| crystal | system | functional | remark | result |
|---|---|---|---|---|
| unsupported 6-cation-layer (100) slab cleaved from ferroelectric o-HfO2 (Pca21) | polar axis along c, 1×2 supercell, clean surfaces, 2 Y substituting for Hf in the second cation layer, 1 O vacancy, both per 51 Å² supercell | r2SCAN+rVV10 | not checked against measurements | solution energy with chemical potentials set by bixbyite-type Y2O3 and m-HfO2 0.539 eV per Y; change in the vacuum level difference across the slab relative to the undoped slab (surface closer to the dopants minus surface farther away) -0.53 eV |
| freestanding (-111)-oriented monoclinic ZrO2 (P21/c) thin film with a thickness of 6 cation layers | 2 substitutional Y (surface-layer Zr site) and 1 V_O per 44 Å² supercell, clean slab | r2SCAN on r2SCAN+rVV10 geometries | not checked against measurements | solution energy with chemical potentials set by bixbyite-type Y2O3 and m-ZrO2 -0.271 eV per Y; change in the vacuum level difference across the slab relative to the undoped slab (surface closer to the dopants minus surface farther away) -1.05 eV |